First-principles data

1. VRuIrGa (F4̄3m): rSCAN electronic DOS in a window of about ±0.2 eV centered on the Fermi energy 0.706 states/eV per atom, mean magnitude of the group velocity on the Fermi surface 1.743 10⁵ m/s, spin polarization P close to the Fermi level 95.89 %, largest local spin magnetic moment μ_spin 1.043 Bohr magnetons
2. In₄N₂AsSb (Pmm2): PET-OMAD-S (machine-learned potential) Debye temperature Θ_D from the average sound velocity 221.6 K
3. HfVSi₂O₇ (C2), at 1.5 GPa: DFT-r2SCAN total magnetic moment per atom 0.27 μ_B/atom
4. Hf₂WPt (Fm3̄m): r2SCAN+D3(BJ) electronic DOS in a window of about ±0.2 eV centered on the Fermi energy 0.226 states/eV per atom, mean magnitude of the group velocity on the Fermi surface 4.503 10⁵ m/s
5. rammelsbergite (NiAs2) (Pnnm): SCAN calculated energy band gap 0.00 eV [lab value: band gap 0.05 eV (β, rammelsbergite, marcasite type, ceramic, thermal gap, approximate, from data at 400-500 K, resistivity vs temperature)]
6. MgCdS₂ (P4/mmm): PET-OMAD-S (machine-learned potential) atomic volume 18.7 Å3/atom
7. BaSrZnSb₂ (Cmc2₁): PET-OMat-S (machine-learned potential) lowest optical phonon frequency at Γ (imaginary shown as negative) 49.24 cm-1, κ_l,avg (300 K) 1.062 W m⁻¹ K⁻¹, orientation-averaged phonon thermal conductivity at 300 K for isotopically pure material 1.064 W m⁻¹ K⁻¹
8. Co₂Si (P6₃/mmc): DFT (LDA) calculated energy band gap 0.00 eV [lab value: Co2Si (Pnma): band gap 0 eV (metallic, no gap)]
9. LiBaSb (P6₃/mmc): MN15 calculated energy band gap 2.30 eV
10. InAl₂Bi₃ (Imm2): r2SCAN+D3(BJ) atomic volume 33.7 Å3/atom
11. SrCaLa₂Au (P4/mmm), in the unit cell of SrCaLa₂Rh: DFT-HSE06 electronic DOS in a window of about ±0.2 eV centered on the Fermi energy 1.160 states/eV per atom
12. CdCo₂P₂ (I4/mmm), biaxially strained by +0.75% in the (100) plane: WC electronic DOS in a window of about ±0.2 eV centered on the Fermi energy 0.629 states/eV per atom
13. Sc₂InSe (R3̄m): MS-PBEl electronic DOS in a window of about ±0.2 eV centered on the Fermi energy 0.526 states/eV per atom, mean magnitude of the group velocity on the Fermi surface 4.158 10⁵ m/s
14. Nb₅W (Cmmm): HSEsol atomic volume 17.1 Å3/atom
15. CsMg₄As₃ (P4/mmm): DFT-PBEsol atomic volume 26.4 Å3/atom
16. Ba₂AlTaO₆ (Fm3̄m), at 15 GPa: DFT-PBEsol atomic volume 11.6 Å3/atom
17. Zn₆Se₅S (P31m): MS2 conduction-band effective mass 0.13 mₑ
18. BeZnSe₂ (R3m), under uniaxial strain of +3% in the [0001] direction: DFT-r2SCAN strain energy 7.109 meV atom⁻¹, uniaxial normal stress (compression negative) 3.872 GPa
19. RbTlI2O6 (Pm): DFT-r2SCAN formation enthalpy -0.83 eV atom⁻¹
20. Sr₂BeN₂ (I4/mmm): DFT (LDA) calculated energy band gap 0.93 eV
21. Sc₃LiAl₂ (P4/mmm): SevenNet-l3i5 (machine-learned potential) incompressibility 59 GPa
22. TlGeGaF6 (P3): DFT-PBEsol (remark: without LO-TO splitting) highest optical phonon frequency at Γ 524 cm-1
23. Zn2PtAg (P4/mmm): DFT (LDA) electronic DOS in a window of about ±0.2 eV centered on the Fermi energy 0.290 states/eV per atom
24. MgAl₂Se₂S₂ (P2): DFT (LDA) static k value 8.0
25. Co₂Cu₂Al (I4/mmm): DFT-r2SCAN (remark: doubtful: it relaxed to a cell whose proportions differ from the given one's by over 8%) incompressibility 159 GPa
26. Pb₇Si₃C₄ (R3m): DFT-PBEsol ρ_calc 8.695 g cm⁻³, average nearest-neighbor distance 2.338 Å, lattice parameter along the a axis 3.394 Å, lattice constant c 90.88 Å, average first-shell bond length around the Pb site 2.758 Å
27. K2MoO2S2 (C2/c): HSE12s calculated energy band gap 3.06 eV
28. TiAl₅ (R3̄c): PET-OMAD-S (machine-learned potential) atomic volume 15.8 Å3/atom
29. NbWSbP (Imm2): DFT-PBEsol formation enthalpy -0.28 eV atom⁻¹
30. BaZnCu₂P₂ (P3̄m1): DFT (LDA) electronic DOS in a window of about ±0.2 eV centered on the Fermi energy 0.101 states/eV per atom
31. TaRuN (P4/nmm): DFT-PBEsol formation enthalpy -0.68 eV atom⁻¹
32. LaHgSi (P6₃/mmc): DFT-r2SCAN incompressibility 80 GPa